Formula; Symmetry; System; Method; Mean electron mass [electron masses]
lead monoxide (PbO); -; 2D slab; DFT (LDA); 0.34
La₂SSe₂; P6̄m2, #187; -; DFT-PBE; 0.92
MgPbZn3S5; R3m; -; rSCAN; 1.07
ordered LiCl₀.₅I₀.₅; Amm2, #38; on the lattice of In2ClI; rev-vdW-DF2; 0.42